{"compound": "SrSi7P10", "space_group": "P1", "system": "Sr vacancy", "method": "DFT-HSE06", "(1-/2+) CTL above the VBM [eV]": 0.62, "(1-/2+) CTL below the CBM [eV]": 0.74, "(2-/1-) CTL above the VBM [eV]": 0.69, "(2-/1-) CTL below the CBM [eV]": 0.67}